Crystal & Space group & System & Functional & Remark & Result \\
\hline
Cl/SiO$_2$(101) (α-cristobalite, Cl coverage 4.9 nm⁻²) & - & one impact of a neutral 25 eV Ar atom, vertical incidence, aimed 0.1 Å from the highest Si, line passing 0.79 Å from an Cl at z = +1.9 Å and 0.10 Å from an Si at z = 0 (z up from the top), slab 0 K & r2SCAN+rVV10 on r2SCAN geometries & not checked against measurements; one trajectory, not a mean & residual energy change ΔE (relaxed slab and departed species at rest minus unperturbed slab and free projectile) 4.49 eV \\
InAl3P4 & P-43m & Mg on Al's site, an ordered alloy & DFT (r2SCAN) & - & no. of unpaired electrons for defect charge 0 1; no. of unpaired electrons for defect charge -1 0.0 \\
In-Ga-Zn oxide (amorphous, 10:1:1 metal atomic ratio) & - & In atom (bonded to 5 O at 2.10 to 2.21 Å) (the lower in coupling of 2 such), quenched structure 7, no defects & HSE06 on r2SCAN geometries & such values missed their lab check, which had only other elements; a learned potential made the glass; the sign means little, as η is near 1 & C_Q (e²qQ/h) of ¹¹⁵In -159 MHz \\
SiH(CH$_3$)$_3$* → Si(CH$_3$)$_3$* + H* on Mo(110) already carrying 7.1 × 10¹⁴ CH$_3$/cm² & - & slab cell with a surface area of 1.12 nm² & rev-vdW-DF2 & this method missed its lab check on clean surfaces' barriers & E$_a$ from the adsorbed reactant 0.49 eV \\
rutile (TiO$_2$) & - & Mg on the Ti site (MgTi), net magnetization 1 μB (q = -1), 0 μB (q = -2) & DD-r2SCAN & one charge is never the lowest (negative U); depends on the cell's size; from an extrapolated curve; such barriers missed their lab check, and real ones can be far lower & Marcus electron-capture barrier, q = -1 0.54 eV \\
monoclinic ZrO$_2$ & - & Y on the Zr site (YZr), charge 0, spin 1/2, about C1 symmetry, nucleus: O with 3 Zr at 2.05 to 2.17 Å, 2.77 Å from the atom with the most spin & r2SCAN on HSE06 geometries & a lower, rearranged state exists; in a test radical the isotropic part was over 25% off the all-electron value & ¹⁷O isotropic hyperfine coupling constant -13.5 MHz; ¹⁷O anisotropic hfi parameter (A∥ − a)/2 -12.8 MHz \\
vacancy-compensated In-doped Pca2₁ ZrO$_2$, In on 6.25% of cation sites and vacancies on 1.56% of O sites & - & ε$_{xx}$ = ε$_{yy}$ = 0% referred to the polar phase's (111) plane, this phase's own lowest-energy orientation, one SQS realization, Zr$_{30}$In$_2$O$_{63}$ & DFT (r2SCAN) & not checked against measurements & relative energy (polar Pca2_1 film = 0) 0.0 meV per formula unit \\
amorphous gallium zinc oxide with an atomic Ga:Zn ratio of 1:1 & - & Ga atom (with a share of the trapped electrons; neighbours O at 1.84, 1.91 and 2.04 Å; nearest metal Zn at 2.41 Å; 4.08 Å from the defect) at interstitial H (charge -1; as a hydroxyl; nearest metals Zn at 2.2 Å, Ga at 2.5 Å, Zn at 2.5 Å, Zn at 2.7 Å and Ga at 3.0 Å) & DFT (r2SCAN) & such values missed their lab check; a learned potential made the glass; metals trap two of the electrons & gallium-71 quadrupolar coupling C_Q -26.2 MHz; η (EFG) 0.88 \\
amorphous In-Ga oxide (In:Ga = 2:1) & - & O atom (bonded to 4 In; 3.15 Å from the defect) at interstitial H (charge +1; as a hydroxyl; nearest metals Ga at 2.6 Å, In at 2.7 Å, In at 2.8 Å, In at 2.8 Å and Ga at 3.1 Å) & DFT (r2SCAN) & not checked against measurements; a learned potential made the glass; without the cell's charged background, about 0.2 eV higher per unit of positive charge; with the core hole its sign may differ & ΔE$_B$(O 1s, initial state) with respect to the pristine-film O average 0.38 eV; initial-state O 1s core-level binding energy shift relative to the same atom in the defect-free structure 0.05 eV \\
diamond cubic Si & Fd-3m & Bi on Si's site next to Zn on Si's site, charge 0, spin 1/2, about Cs symmetry, nucleus: Si with 1 Zn at 2.33 Å and 3 Si at 2.33 to 2.35 Å, 4.03 Å from the atom with the most spin, mean of 2 alike & r2SCAN on HSE06 geometries & probably depends on the cell's size & spin-up minus spin-down electron count in the atom's Voronoi cell 0.036 electrons \\
wurtzite GaN & - & As-vacancy pair (AsN–VN), M$_{tot}$ = 0 μ_B at q = +3, M$_{tot}$ = 1 μ_B at q = +2, metastable state at q = +2 & DD-r2SCAN + one-dimensional multiphonon theory with HSE06 coupling & one charge is never the lowest (negative U); from an extrapolated curve; other routes probably dominate; such values missed their lab check badly, and real capture can be far faster & electron capture cross section by direct multiphonon emission at 300 K for the defect in charge state +3 4.8e-24 cm² \\
Sn(NMe2)4 adsorbed on bare Ni(111) & - & coverage 1.20 per nm², intact & rev-vdW-DF2 & - & minimum N-Ni distance between adsorbate N and surface Ni 1.96 Å \\
Fe on Ga's site with added H near the interface of amorphous SiO2 on amorphous InGaZnO4 & - & 2.6 Å into the amorphous InGaZnO4 from interface 1 & HISS & one site in one model; a metastable level in HSE06; the glass itself may hold the carrier; includes a wider rearrangement of the stack; not checked against measurements & (+3/+2) charge transition level above the VBM of amorphous InGaZnO$_4$ 0.64 eV; (+2/+1) charge transition level above the VBM of amorphous InGaZnO$_4$ 0.71 eV \\
monolayer SiGeSeTe in the SnS structure (Si, Se above, Ge, Te below) & - & polar input structure, geometry optimized & HSE06 on r2SCAN+rVV10 geometries & not checked against measurements; another form is lower than the polar one & calculated band gap 1.31 eV \\
gaseous Ru(OAc)3 & - & name: tris(acetato)ruthenium & G0W0@ωB97X-D3(BJ)//ωB97X-D3(BJ) & not checked against measurements & binding energy of occupied level 1 counted down from the HOMO, degenerate levels counted once 8.8 eV; binding energy of occupied level 2 counted down from the HOMO, degenerate levels counted once 9.3 eV; binding energy of occupied level 3 counted down from the HOMO, degenerate levels counted once 9.6 eV; binding energy of occupied level 4 counted down from the HOMO, degenerate levels counted once 10.8 eV; binding energy of occupied level 5 counted down from the HOMO, degenerate levels counted once 11.1 eV; binding energy of occupied level 6 counted down from the HOMO, degenerate levels counted once 11.3 eV \\
C & Fd$\bar{3}$m, no. 227 & B-O pair (BC–OC), charge -2, C1 symmetry, atom: the defect's B, with 1 O and 3 C as neighbours & DFT (r2SCAN) & - & highest single-atom vibrational wavenumber with all other atoms frozen 1026 cm^-1; Einstein wavenumber along the intermediate principal axis (all other atoms fixed) 980 cm^-1; Einstein wavenumber along the softest principal axis (all other atoms fixed) 955 cm^-1 \\
post-reaction complex for the gas-phase ligand metathesis Al(C$_2$H$_5$)$_2$Cl + Zn(C$_2$H$_5$)$_2$ → Al(C$_2$H$_5$)$_3$ + Zn(C$_2$H$_5$)Cl & - & multiplicity: singlet & ωB97X-D3(BJ) & - & relative entropy at 298 K and 1 bar (vs. separated reactants) -186.7 J/(mol K); Hirshfeld partial charge summed over the first reactant's atoms -0.17 e \\
HfZrO4 & Pc & Al on Zr's site next to Ti on Hf's site, polar orthorhombic phase, Hf and Zr in alternate (001) planes, charge -2, spin 1/2, about C1 symmetry, nucleus: Zr with 7 O at 2.05 to 2.23 Å, 3.4 Å from the atom with the most spin & DD-PBE0 on HSE06 geometries & hardly checked against measurements for such a metal; the isotropic part lacks core polarization & anisotropic component (A∥ − A$_{iso}$)/2 of the ⁹¹Zr hyperfine tensor 0.28 MHz \\
amorphous Al$_2$O$_3$ with 7.2 OH groups/nm² & - & C atom (in C2H6In; bonded to 3 H and In; C-In 2.15 Å) of the adsorbed product of the step O-H* + InMe3 → O-InMe2* + CH4, adsorbed at an areal density of 0.90/nm² & r2SCAN ΔSCF on r2SCAN+rVV10 geometries & not checked against measurements; one small patch, and a learned potential made the glass; the surface is metastable, as it has a lower form; the product may have lower forms & C 1s core-level shift (CLS) referenced to C with 3 H and one In as bonded neighbors in the free TMIn molecule 0.15 eV; initial-state effect on the C 1s CLBE shift, referenced to C bonded to 3 H and In in InMe3 vapor 0.97 eV; screening part of the carbon 1s chemical shift, ref. C bound to 3 H and In in gaseous TMIn -0.82 eV \\
second intermediate in the aqueous oxidation of the Si-H bond of Si(CH3)3-H (a cluster model of hydrogen-rich SiC or SiCO) by HO2⁻ & - & 3 further explicit waters, etchant at 1 mol/L, multistep oxidation; at this point: with the bond broken and a new group on the center & B3LYP-D4/C-PCM & - & internuclear distance of the scissile Si–H bond to the leaving group 5.054 Å; silicon–oxygen distance in the new bond 1.681 Å; bond angle between the newly attached and departing groups 38 degrees \\
the second transition state in the aqueous cleavage of the Ti-O bond of Ti(OH)3-OTi(OH)3 (a cluster model of TiO2) by HF2⁻ & - & 1 further explicit water, etchant at 1 mol/L, a path on which the metal first binds the new group; at this point: Ti-F forms & B3LYP-D4/C-PCM & - & internuclear distance of the scissile Ti–O bond to the leaving group 1.926 Å; imaginary frequency (absolute value) 145 cm^-1; length of the forming Ti–F bond 2.468 Å; angle between the incoming and leaving groups at the reaction center 89 degrees \\
clean Ru(0001) & - & intact adsorbed ZnMe2, adsorbed at an areal density of 0.99/nm² & r2SCAN on r2SCAN+rVV10 geometries & at best metastable, as a reacted form is lower & Φ_(surface+adsorbate) 4.36 eV \\
tungsten segregated at the Cu(111)∥C-terminated 3C-SiC($\bar{1}$$\bar{1}$$\bar{1}$) coincidence interface & - & solute coverage 1 atom per 0.72 nm², 13:9 coincidence cell, 13.9° rotation, SiC strained -1.4% and -1.4% & DFT (r2SCAN) & not checked against measurements; an idealized interface, with no sites tried inside the SiC & solute binding energy at the most stable site relative to a substitutional site in bulk Cu, negative if bound -0.86 eV \\
monoclinic HfO$_2$ & - & Ba-C pair (BaHf–CO), +1 charge state, spin-1/2, at the O site with 3 Hf neighbors at an average distance of 2.08 Å, near-C1 symmetry & DD-PBE0 on HSE06 geometries & this charge is never the stable one & total spin-up minus spin-down population of the Ba atoms 0.01 electrons; total spin-up minus spin-down population of the C atoms 0.62 electrons; total spin-up minus spin-down population of the Hf atoms 0.09 electrons; total spin-up minus spin-down population of the O atoms 0.28 electrons \\
In-Ga-Zn oxide (amorphous, 2:1:3 metal atomic ratio) & - & O atom (bonded to 2 In and 2 Zn; 3.43 Å from the defect) at an O vacancy (charge 0; the missing O was bonded to 3 In and 1 Zn; nearest metals Zn at 1.9 Å, In at 1.9 Å, In at 2.1 Å, In at 2.3 Å and Ga at 3.3 Å) & DFT (r2SCAN) & not checked against measurements; a learned potential made the glass; with the core hole its sign may differ & ΔE$_B$(O 1s, initial state) with respect to the pristine-film O average 0.06 eV; initial-state O 1s core-level binding energy shift relative to the same atom in the defect-free structure -0.01 eV \\
niobium adatom on magnesium (0001) & - & - & r2SCAN+rVV10 & - & nearest-neighbor Mg distance at the saddle point of the minimum-barrier hop 2.74 Å; vertical distance above the clean surface's outermost atom at the saddle of the minimum-barrier hop 1.96 Å; magnitude of the adatom's Hirshfeld magnetic moment (spin only) at the easiest hop's transition state 3.81 μB \\
γ-InSe (R3m) with 2 % of the In atoms substituted by Cd, i.e. 3.4×10²⁰ Cd per cm³ & - & bulk layered crystal, periodic neutral dopants, site beside 3 Se and 1 In (upper half of its layer, along z), undoped r2SCAN+rVV10 lattice, site symmetry 3m, no SOC & TASK on r2SCAN+rVV10 geometries & the same calculation in HSE06 missed its lab check; another form is close in energy, and other methods may prefer it & c-axis optical effective mass of the pure host with the Fermi level rigidly shifted to give the same hole density 0.238 m_e; optical (conductivity) effective mass of holes normal to the c axis (undoped host, RBA, same carrier density) 1.33 m_e \\
wet-etch reaction in which aqueous HF$_2$⁻ breaks the Si-Si bond of silicon modeled as a Si(SiH$_3$)(OH)$_2$-SiH$_3$ cluster & - & plus 4 explicit H2O, etchant conc. 1 M, proceeding associatively & ωB97M-V/C-PCM//B3LYP-D4 & this method missed its lab check; in ωB97M-V/SMD it lies below a neighboring minimum, so is no barrier from that side & Gibbs free energy of the fourth transition state (3 H transfers) relative to the separated reactants at 25 °C 25.0 kJ mol⁻¹ \\
WF6 adsorbed on bare β-Si3N4(10-10) & - & coverage 0.76 per nm², intact & rev-vdW-DF2//r2SCAN+rVV10 & not checked against measurements; the gap nearly closes, so it's sensitive to the cell and method; at best metastable, as a reacted form is lower in r2SCAN+rVV10; a bond of the surface opens & adsorption energy, defined as E(adsorbate/surface) − E(surface) − E(free adsorbate) -2.63 eV \\
bare Ir(111) following oxygen adsorption, 15.7 × 10¹⁴ cm⁻² O added & - & reaction 1/2 O2(g) → O(surface), 0.76 nm² slab cell & rev-vdW-DF2//r2SCAN+rVV10 & r2SCAN+rVV10 missed its lab check; a rebuilt layer, which a real surface needn't reach & mean ΔE$_{rxn}$ from zero up to this coverage -1.22 eV; average reaction energy from 11.8 per nm² to this coverage -0.59 eV \\
the gas-phase protolysis Ta(CH3)3Cl2 + CH3C(O)OH → Ta(CH3C(O)O)(CH3)2Cl2 + CH4 & - & - & r2SCAN-D4//ωB97X-D3(BJ) & the same calculation in ωB97M-V missed its lab check on transition metals' reaction enthalpies & enthalpy of reaction at 298 K -159.8 kJ mol⁻¹ \\
GaN(10$\bar{1}$0), otherwise clean, with a single Si in the closest top site of the same kind not bonded to the site & - & reaction H* + H* → H2(g) (recombinative desorption) at two bonded surface atoms (Ga-H and N-H), in-plane supercell area 1.32 nm² & r2SCAN+rVV10 & not checked against measurements & reaction energy including product desorption 1.94 eV; pre-desorption reaction energy (to adsorbed products) 1.76 eV; E$_{des}$ (product) 0.18 eV \\